Calculated properties

ordered Si1.5Ge0.5C (P21, monoclinic)
functional: GFN1-xTB (tight binding)
V/N: 15.6 Å³/atom

tetragonal Nb4N3, (100) slab, slab thickness = 10.9 Å
functional: PBEsol
WF: 3.28 eV

A-type Y2O3 (P-3m1), (0001) surface, 11.6 Å film
functional: BLYP
ionisation energy: 5.99 eV

CuAgAl2Se4 (I-4, tetragonal)
functional: PBE+D3(BJ)
K_0: 64 GPa

TiTaCo8Cu2 (R3m, rhombohedral)
functional: PBEsol
lattice parameter a: 4.599 Å
lattice constant c: 22.55 Å

HgCdSeTe (R3m), neutral Hg-on-Se antisite, 28-atom cell
functional: r²SCAN0
remark: doubtful: the step to a band edge, which was taken from another method's bands, may not hold here
calculated widest DOS gap near the Fermi level E_F: 0.607 eV
calculated E_LUMO − E_HOMO: 0.366 eV

GeSi3 (Pmm2), neutral Si-on-Ge antisite, under +1% of biaxial strain in the (100) plane ({110} on the underlying cubic axes), 32-atom cell, Si-rich
functional: PBEsol
formation energy E_f: 0.02 eV

c-boron nitride, aluminum atom occupying a boron lattice site, 1-in-27 replacement
functional: PBE
lattice parameter a: 3.658 Å
average of the 4 shortest interatomic distances from the doping site: 1.757 Å
change in average atomic volume: 2.716 %